Simulation summary

| compound | space group | method | result |
|---|---|---|---|
| orthorhombic Y3Ga3Ge2 | No. 63 | r²SCAN | resistivity times mean free path along worst axis 28.1 ×10⁻¹⁶ Ω m² |
| orthorhombic ZrMnAl2 | No. 63 | r²SCAN | nearest neighbours (Mn–Al) 2.54 Å; nearest neighbours (Zr–Mn) 2.81 Å |
| orthorhombic La4Pt3Cu | No. 25 | r²SCAN | states at Fermi level with spin-orbit coupling 0.79 per eV per atom; cohesive energy with spin-orbit coupling 5.32 eV/atom |
| tetragonal HfZr5In4 | No. 123 | r²SCAN | volume 22.2 Å³ per atom |
| trigonal Ti2Ta3Mo4 | No. 164 | r²SCAN | mean Bader charge (Ti) 1.20 e; mean Bader charge (Ta) 0.19 e; mean Bader charge (Mo) -0.75 e |
| NiRhTe4 | P2/m | r²SCAN+rVV10 | plasma frequency 3.97 eV; rms Fermi velocity 6.70 ×10⁵ m/s; resistivity times mean free path 22.2 ×10⁻¹⁶ Ω m²; lowest plasma frequency 3.05 eV; highest plasma frequency 4.46 eV; resistivity times mean free path along best axis 18.4 ×10⁻¹⁶ Ω m² |
| hexagonal MgNiAl9 | No. 194 | r²SCAN | wavelength (dip in reflectance) 660 nm; reflectance (dip in reflectance) 70 % |
| Hf2Zr3TaN6 | C2/m | r²SCAN | daylight through a 10 nm film 52 %; width of hyperbolic range 0.00 eV; mean interband ε2 from 800 to 2500 nm 30 |